Simulation summary

1. a-InGaZnO4 at a low density of 5.24 g/cm³, Ga atom (bonded to 4 O; 3.24 Å from the defect) at an O vacancy holding one H (charge +1; as H on metal; the missing O was bonded to 1 In and 2 Zn; nearest metals Zn at 1.8 Å, In at 2.2 Å, Zn at 2.9 Å, Ga at 3.1 Å and Ga at 3.2 Å): HSE06 on r2SCAN geometries (remark: such values missed their lab check; a learned potential made the glass) C_Q(⁷¹Ga) -13.6 MHz